InGaZnO4 (amorphous), O atom (bonded to 1 In and 2 Ga at 1.79 to 2.13 Å), sample 4, generated by quenching, no defect introduced / HSE06 on r2SCAN geometries (remark: such values missed their lab check; a learned potential made the glass) / ¹⁷O quadrupole coupling constant (C_Q) -4.43 MHz